## K3AgAu2Bi2 (Pm)
r²SCAN+rVV10 results
density: 6.48 g/cm³
energy above competing phases: 92 meV/atom
cohesive energy: 2.63 eV/atom

## rhombohedral SnAs2S (R3m)
r²SCAN+rVV10 results
density: 5.22 g/cm³
energy above competing phases: 66 meV/atom
cohesive energy: 3.36 eV/atom
states at Fermi level: 0.10 per eV per atom

## tetragonal bismuth triiodide (BiI3) (P42/m)
PBE results
density: 5.96 g/cm³
energy above competing phases: 237 meV/atom
cohesive energy: 1.87 eV/atom
experimental value: BiI3 (R-3): density = 5.778 g/cm³ (293 K), cohesive energy = 1.62 eV per atom (heats of formation)

## Li2VSiO5 (P4/nmm)
r²SCAN+U results
density: 3.21 g/cm³
energy above competing phases: -5 meV/atom

## orthorhombic Cs12S5F2 (Cmmm)
PBE results
density: 3.62 g/cm³
energy above competing phases: 14 meV/atom
cohesive energy: 2.73 eV/atom

## orthorhombic Li5CuFeCl8 (Immm)
r²SCAN+U results
density: 2.76 g/cm³
energy above competing phases: 54 meV/atom

## tetragonal BaPtGe3 (I4mm)
r2SCAN results
density: 8.44 g/cm³
energy above competing phases: -63 meV/atom
cohesive energy: 4.55 eV/atom
states at Fermi level: 0.31 per eV per atom

## monoclinic potassium tetrafluoroaurate (KAuF4) (C2/m)
r2SCAN results
density: 4.88 g/cm³
cohesive energy: 3.25 eV/atom
experimental value: KAuF4 (KBrF4 type, I4/mcm): density = 5.07 g/cm³ (powder, X-ray density)

## cubic Be7C2N2 (Fd-3m)
r2SCAN results
density: 2.59 g/cm³
cohesive energy: 5.30 eV/atom

## Ca4OCl6 (R3m)
PBE results
density: 2.22 g/cm³
cohesive energy: 4.17 eV/atom

## trigonal cesium hexafluoroosmate(IV) (Cs2OsF6) (P-3m1)
r2SCAN results
density: 5.60 g/cm³
energy above competing phases: -24 meV/atom
cohesive energy: 4.18 eV/atom

## tetragonal CrOF (I4/m)
r²SCAN+rVV10 results
density: 3.82 g/cm³
energy above competing phases: 111 meV/atom
cohesive energy: 5.16 eV/atom

## tetragonal mercuric oxide (HgO) (I41md)
r²SCAN+rVV10 results
density: 12.85 g/cm³
energy above competing phases: 244 meV/atom
cohesive energy: 2.00 eV/atom
states at Fermi level: 0.26 per eV per atom
experimental value: HgO (Pnma): cohesive energy = 401.32 kJ/mol, or 2.0797 eV per atom (enthalpy of atomisation at 298.15 K); HgO (red, orthorhombic, Pnma): density = 11.1 g/cm³ (298 K)

## tetragonal CaPr2S4 (I-42d)
r2SCAN results
density: 4.66 g/cm³
energy above competing phases: 14 meV/atom

## rhombohedral Ni2Mn3Ti3O12 (R3)
r²SCAN+U results
density: 4.97 g/cm³
energy above competing phases: 20 meV/atom

## NiV2O6 (P42/mnm)
r²SCAN+U results
density: 4.84 g/cm³
energy above competing phases: 94 meV/atom

## triclinic BiAsBr5Cl (P-1)
PBE+D3 results
density: 4.61 g/cm³

## AuI2Br (P-1)
r²SCAN+rVV10 results
density: 6.34 g/cm³
energy above competing phases: 7 meV/atom
cohesive energy: 2.10 eV/atom

## Ca4Ru8B7 (Pm)
r2SCAN results
density: 6.68 g/cm³
cohesive energy: 5.67 eV/atom
states at Fermi level: 0.39 per eV per atom

## orthorhombic TbWB4 (Cmmm)
PBE results
density: 9.98 g/cm³
energy above competing phases: 7 meV/atom
states at Fermi level: 0.07 per eV per atom

## spinel nickel manganite
r2SCAN results
density: 5.30 g/cm³
energy above competing phases: 98 meV/atom
cohesive energy: 4.95 eV/atom
states at Fermi level: 0.38 per eV per atom

## orthorhombic Li2SiS3 (Pna21)
r2SCAN results
density: 1.96 g/cm³
energy above competing phases: -11 meV/atom
cohesive energy: 3.99 eV/atom
experimental value: Li2SiS3 (equilibrium orthorhombic, Cmc21): density = 1.97 g/cm³ (calculated from lattice parameters)

## orthorhombic sodium tetrafluoroferrate (NaFeF4) (Fdd2)
r2SCAN results
density: 3.47 g/cm³
energy above competing phases: 33 meV/atom
cohesive energy: 4.28 eV/atom
experimental value: NaFeF4 (NaNbO2F2 type, P21/c): density = 3.28 g/cm³ (single crystal, measured density)

## orthorhombic lead sulfate (PbSO4) (Cmcm)
r²SCAN+rVV10 results
density: 5.63 g/cm³
energy above competing phases: 28 meV/atom
cohesive energy: 4.54 eV/atom
experimental value: PbSO4 (Pnma): cohesive energy = 2390.4 kJ/mol (298.15 K, atomisation enthalpy at 298 K); PbSO4 (anglesite, Pnma): density = 6.35 g/cm³ (single crystal)